Simulation summary

Calculations on AlMe2(OiPr) adsorbed on fluorinated anatase TiO2(101), with 5.2 terminal F and 5.2 bridging F per nm² (coverage 0.86 per nm², intact) with ωB97M-V//r2SCAN+rVV10 (remark: not checked against measurements; counts from the monomer, though the vapour can be largely dimers) yield an adsorption energy, negative when adsorption is favourable of -1.60 eV.